Computed values

compound & functional & Si-L bond length in the reactant (L = leaving ligand, bound through F) [angstrom] & overall Wiberg-Mayer bond order between the leaving ligand and the rest of the complex & relaxed force constant (1/compliance constant) of the scissile bond [N/m] & total Bader charge of the departing ligand in the reactant complex [e] & electronic dissociation energy with fragments kept at their geometries in the reactant [kJ mol⁻¹] \\
\hline
the gas-phase reaction SiF3(NEt2) → SiF2(NEt2) + F & PBE0-D3(BJ) & 1.582 & 0.67 & 555 & -0.85 & 663 \\